First-principles data

crystal  space group  case  functional  remark  result
YScAl2O6  P-3m1  -  SevenNet-l3i5 (machine-learned potential)  -  energy of formation -3.22 eV per atom
Zn5S4Te  I-4m2  -  Stillinger-Weber (force field)  -  volume 21.7 Å³ per atom
AgPtAu2  P-6m2  -  MACE-MPA-0 (machine-learned potential)  -  shear modulus (Hill average) 32.91 GPa; Young's modulus (Hill average) 91.37 GPa; elastic constant C11 198.1 GPa; elastic constant C12 123.4 GPa; elastic constant C13 98.19 GPa; elastic constant C33 191.4 GPa
In2AuNi2  P3m1  -  PBEsol  -  density of states within about 0.2 eV of the Fermi level 0.518 states/eV per atom
AlGa2As3  Imm2  uniaxially strained by +1.6% along [010]  HSE06@PBE  -  calculated smallest direct gap 1.498 eV
InCl3  -  sheet  PBE0@PBE  -  calculated band gap 6.19 eV
InPS2Te2  C2  (001) biaxial strain, ε∥ = -3%, ε⊥ = 0  r2SCAN+D3(BJ)  -  calculated band gap 0.39 eV
Sc2YLuO6  R32  -  PBEsol  doubtful: it includes the strain energy of another functional's geometry  energy of formation -3.50 eV per atom
HZO  Pmmn  biaxial ε∥ = -2%, (001) plane  PBEsol  without LO-TO splitting  top optical phonon 706 cm⁻¹
AlGa2N3  P3m1  uniaxially strained by +1.6% along [0001]  PBEsol  -  static permittivity 9.8
FePtNi6  P4/mmm  +1.5% uniaxial strain along [001], other dimensions held  PBE  -  density of states within about 0.2 eV of the Fermi level 1.279 states/eV per atom; spin polarisation near the Fermi level -68.50 %; largest spin moment on one atom 2.894 μB; energy relative to the unstrained cell 2.044 meV/atom; uniaxial stress, positive in tension 3.945 GPa
Cd7ZnSe8  P3m1  -  PET-OMat-S (machine-learned potential)  -  volume 29.1 Å³ per atom
IrCo3GeSi3  R3  -  r2SCAN  -  volume 11.7 Å³ per atom
YSc2GaN4  C2/m  -3.6% uniaxial strain along [001]  PBEsol  -  lattice constant a 10.31 Å; lattice constant b 4.570 Å; lattice constant c 8.675 Å; density 5.457 g/cm³; mean distance to the nearest neighbour 2.112 Å; shortest distance from N to its first shell of neighbours 2.048 Å
Mg2SnGeO6  Cm  +0.8% biaxial strain in the (100) plane  PBEsol  -  volume 11.9 Å³ per atom
orthorhombic perovskite strontium zirconate  Pnma  uniaxially strained by -0.75% along [010]  rev-vdW-DF2  -  calculated smallest direct gap 3.729 eV
GeSi2N4  Pm  +1.5% biaxial strain in the (100) plane  MACE-MPA-0 (machine-learned potential)  -  energy relative to the unstrained cell 6.063 meV/atom; mean in-plane stress, positive in tension 5.649 GPa
Mg2EuCu9  P63/mmc  -  PBE+U  -  energy of formation -0.12 eV per atom
Ni2TaTiSi4  P2/m  -  PBEsol  doubtful: it includes the strain energy of another functional's geometry  energy of formation -0.49 eV per atom
SnGeSi2O8  Imm2  biaxial ε∥ = +2.4%, (100) plane  PBEsol  -  lattice constant a 6.121 Å; lattice constant b 6.472 Å; lattice constant c 5.899 Å; density 5.336 g/cm³; mean distance to the nearest neighbour 1.832 Å; shortest distance from Ge to its first shell of neighbours 1.879 Å
GeS2  Pa-3  on the lattice of SnS2  PBE  without LO-TO splitting  top optical phonon 183 cm⁻¹
WSSe  P3m1  -  LDA  -  energy of formation -0.86 eV per atom
manganese selenide  Pmc2_1  uniaxially strained by -2% along [100]  PBE  -  largest spin moment on one atom 4.419 μB
GeSSe  Pc  -  r2SCAN  doubtful  hole mass (harmonic mean over directions) 0.443 m_e